DFT results

We ran HSE06 hybrid DFT on Cu on Ti's site in rutile TiO2 (space group P42/mnm) (charge -2, spin 1/2, about C2h symmetry, nucleus: Ti with 6 O at 1.85 to 2.12 Å, 3.44 Å from the atom with the most spin, mean of 2 alike) (remark: not checked against measurements) and found that its e²qQ/h of ⁴⁷Ti is -13.3 MHz and its quadrupolar asymmetry parameter η$_{Q}$ is 0.29.